Compound; System; Method; Remark; Desorption energy of the etch product [eV]
(010) surface of YF₃; reaction YH3* → Y vacancy + YH3(g) at a top Y atom (originally bonded to 8 F), simulation cell with a 1.66 nm² cross-section parallel to the surface; rev-vdW-DF2//r2SCAN+rVV10; not checked against measurements; 6.04
bare β-Ga2O3(010); reaction Ga(CF3COO)3* + 3 H* (on O) → Ga vacancy holding 3 H + Ga(CF3COO)3(g) at a top Ga atom (originally bonded to 3 O), 1.37 nm² cell; ωB97M-V//r2SCAN+rVV10; "not checked against measurements; a state may be metastable; crowded by its periodic images; the surface is metastable, as it has a lower form"; 5.46
fluorinated (1̄11)-oriented slab of monoclinic HfO₂ with 18.3 × 10¹⁴ fluorine atoms per cm²; reaction Hf(NMe2)* + 3 F* → Hf vacancy + HfF3(NMe2)(g) at a top Hf atom (originally bonded to already come out onto the surface, 6.3 Å from its site, and has 6 F), reconstructed surface, 1.31 nm² cell; ωB97M-V//r2SCAN+rVV10; "not checked against measurements; the surface has many rebuilt forms, and lower ones may exist; the surface is metastable, as it has a lower form"; 3.10
(110) surface of MgF₂; reaction Mg(hfac)2* → Mg vacancy + Mg(hfac)2(g) at a top Mg atom (originally bonded to 5 F), simulation cell with a 1.58 nm² cross-section parallel to the surface; rev-vdW-DF2//r2SCAN+rVV10; "not checked against measurements; a state may be metastable"; 3.47
(011̄2) face of α-AlF₃ after addition of one AlF₃ formula unit; reaction Al(acac)2* + F* → AlF(acac)2(g) at the added Al atom (originally bonded to 5 F), simulation cell with a 1.92 nm² cross-section parallel to the surface; ωB97M-V//r2SCAN+rVV10; "not checked against measurements; a state may be metastable"; 3.71
(0001) surface of LaF₃; reaction LaBr3* → La vacancy + LaBr3(g) at a top La atom (originally bonded to 9 F), simulation cell with a 1.33 nm² cross-section parallel to the surface; ωB97M-V//r2SCAN+rVV10; not checked against measurements; 7.27
δ-ZnCl₂(100) surface; reaction Zn(C2H5)* + Cl* → Zn vacancy + ZnCl(C2H5)(g) at a top Zn atom (originally bonded to 4 Cl), simulation cell with a 1.82 nm² cross-section parallel to the surface; ωB97M-V//r2SCAN+rVV10; not checked against measurements; 1.76
fluorinated α-Al₂O₃(0001), θ(F) = 15.3 nm⁻²; reaction Al(NMe2)* + 2 F* → Al vacancy + AlF2(NMe2)(g) at a top Al atom (originally bonded to 3 O and 3 F), simulation cell with a 1.37 nm² cross-section parallel to the surface; rev-vdW-DF2//r2SCAN+rVV10; not checked against measurements; 2.88
(001) surface of SnF₄; reaction Sn(CH3)4* → Sn vacancy + Sn(CH3)4(g) at a top Sn atom (originally bonded to 6 F), simulation cell with a 1.65 nm² cross-section parallel to the surface; HSE06-D3(BJ)//r2SCAN+rVV10; "not checked against measurements; a state is an ion pair, not a neutral adsorbed molecule; a state may be metastable"; 2.24
(001) surface of CuCl₂; reaction Cu(py)2* + 2 Cl* → Cu vacancy + CuCl2(py)2(g) (py = pyridine) at a top Cu atom (originally bonded to 4 Cl), simulation cell with a 1.67 nm² cross-section parallel to the surface; HSE06-D3(BJ)//r2SCAN+rVV10; "not checked against measurements; a lower magnetic state may exist; a state may be metastable; its electronic state is in doubt"; 2.41
β-ZrF₄(100) with one added ZrF₄ unit; reaction Zr(CH3)3* + F* → ZrF(CH3)3(g) at the added Zr atom (originally bonded to 6 F), simulation cell with a 1.54 nm² cross-section parallel to the surface; HSE06-D3(BJ)//r2SCAN+rVV10; not checked against measurements; 1.63
fluorinated (101̄0)-oriented wurtzite ZnO, fluorine areal density 11.9×10¹⁴ cm⁻²; reaction Zn(NMe2)2* → Zn vacancy + Zn(NMe2)2(g) at a top Zn atom (originally bonded to 4 F and 1 O), simulation cell with a 1.34 nm² cross-section parallel to the surface; RPBE//r2SCAN+rVV10; "not checked against measurements; the last uptake includes an O atom's return to its site; the surface is metastable, as it has a lower form"; 1.49
fluorinated (1̄11)-oriented slab of monoclinic HfO₂ with 18.3 × 10¹⁴ fluorine atoms per cm²; reaction HfBr2* + 2 F* → Hf vacancy + HfF2Br2(g) at a top Hf atom (originally bonded to already come out onto the surface, 6.3 Å from its site, and has 6 F), reconstructed surface, 1.31 nm² cell; rev-vdW-DF2//r2SCAN+rVV10; "not checked against measurements; the surface has many rebuilt forms, and lower ones may exist; the surface is metastable, as it has a lower form"; 2.39
5-fold site on the GaF₃(011̄2) surface; reaction Ga(C2H5)* + 2 F* → Ga vacancy + GaF2(C2H5)(g) at a top Ga atom (originally bonded to 5 F), simulation cell with a 2.01 nm² cross-section parallel to the surface; RPBE//r2SCAN+rVV10; "not checked against measurements; a state may be metastable"; 1.05
ZnF2(110); reaction ZnCl2* → Zn vacancy + ZnCl2(g) at a top Zn atom (originally bonded to 5 F), 1.65 nm² cell; ωB97M-V//r2SCAN+rVV10; "not checked against measurements; a state may be metastable"; 3.06
CoCl2(10-14); reaction Co(OCH3)* + Cl* → Co vacancy + CoCl(OCH3)(g) at a top Co atom (originally bonded to 5 Cl), 1.49 nm² cell; HSE06-D3(BJ)//r2SCAN+rVV10; not checked against measurements; 3.25